{"compound": "fluorinated rutile GeO2(110), with 5.6 terminal F and 5.6 bridging F per nm², after replacing 0.9 O per nm² by 2 F each", "system": "1.07 nm² cell", "method": "r2SCAN+rVV10", "remark": "a rebuilt layer, which a real surface needn't reach; sensitive to the slab's thickness", "ΔV_vac relative to the unmodified surface, referenced to the bulk-like potential in the slab interior [eV]": -0.24}
{"compound": "amorphous InGaZnO4 (cooled at 270 K/ps)", "system": "Zn atom (bonded to 5 O; to 4 O without the defect; 2.99 Å from the defect) at an O vacancy with one H 4.0 Å away (charge +1; as H on metal; the missing O was bonded to 1 In and 2 Zn; the metals nearest to the vacant site are Zn at 1.8 Å, In at 2.2 Å, Zn at 2.3 Å, In at 2.8 Å and Ga at 3.1 Å)", "method": "HSE06 on r2SCAN geometries", "remark": "such values missed their lab check; a learned potential made the glass; includes a lasting rearrangement of the glass", "C_Q(⁶⁷Zn) [MHz]": -29.2}
{"compound": "monoclinic HfO2(010) between TiN(001) electrodes with 3.7 more O per nm²", "system": "O atom (bonded to 1 Si at 1.69 Å and 3 Hf at 2.22 to 2.46 Å; bonded to the added Si; 4.3 Å into the monoclinic HfO2(010) from the electrode's outer plane) at Si on Hf's site (3.6 Å into the monoclinic HfO2(010) from the electrode's outer plane) in a stack", "method": "r2SCAN ΔSCF", "remark": "atoms' shifts narrowly missed their lab check; one small model of the interface; includes a wider rearrangement of the stack", "change in the same atom's O 1s binding energy on introducing the defect [eV]": 1.01}
{"compound": "rhodium", "space_group": "Fm-3m", "system": "cleavage along a (111) plane doped with Ni at Rh sites, nickel sheet concentration 4.0/nm², equivalent to 1 in every 4 primitive planar cells, neutral supercell, split at an interlayer distance of 2.19 Å", "method": "r2SCAN+rVV10 on r2SCAN geometries", "remark": "not checked against measurements; r2SCAN probably overstates the clean faces' magnetism", "Griffith work of fracture after relaxation (both fracture surfaces together) [J/m^2]": 5.20}
{"compound": "the reaction AlH3(N(CH3)3)* → AlH2(N(CH3)3)* + H* on Al/Sc-terminated Al3Sc(111) precovered with 5.2 I per nm²", "system": "1.16 nm² cell", "method": "rev-vdW-DF2", "remark": "this method missed its lab check on clean surfaces' barriers; the layer rearranges into a higher form than its reference, and a lower one may exist", "intrinsic activation energy of the surface step, from the adsorbed reactant [eV]": 0.21}
{"compound": "alpha-quartz SiO2", "space_group": "P3221", "system": "Zr on Si's site next to interstitial F, charge 0, spin 1/2, about C1 symmetry, nucleus: Zr with 4 O at 1.91 to 2.16 Å and 1 F at 2.07 Å, part of the defect, 2.16 Å from the atom with the most spin", "method": "DD-PBE0 on HSE06 geometries", "remark": "the isotropic part lacks core polarization", "anisotropic component (A∥ − A_iso)/2 of the ⁹¹Zr hyperfine tensor [MHz]": -1.10}
{"compound": "bilayer of α-In2Se3-type In2Te3 (fourfold side up) on α-In2Se3-type In2Te3 (fourfold side down) in AbBcA BcAaB stacking", "system": "sites labeled bottom to top, uppercase for anions and lowercase for cations", "method": "optB86b-vdW", "remark": "not checked against measurements; a layer's own planes slip at some shifts, so it may keep its form only by symmetry", "rigid-layer shear mode frequency [cm⁻¹]": 15.1, "layer-breathing phonon frequency with the layers treated as rigid [cm⁻¹]": 18.6}
{"compound": "a-InGaZnO (In:Ga:Zn = 4:2:3)", "system": "H atom (neighbours Zn at 1.69 Å (which has 2 O), Zn at 1.82 Å (3 O); nearest O at 2.54 and 2.58 Å) at an O vacancy with one H 2.2 Å away (charge -1; as H on metal; the missing O was bonded to 1 In, 1 Ga and 2 Zn; the metals nearest to the vacant site are Zn at 1.4 Å, Ga at 1.5 Å, Zn at 2.0 Å, In at 2.4 Å and Zn at 3.4 Å)", "method": "HSE06 on r2SCAN geometries", "remark": "such values missed their lab check, which had only other elements; a learned potential made the glass; it may ionize in a larger cell; metals trap two of the electrons, and in HSE06 such forms are almost never as stable as charge +1; the sign means little, as η is near 1", "C_Q(²H) [MHz]": 0.032, "electric field gradient asymmetry parameter": 0.96}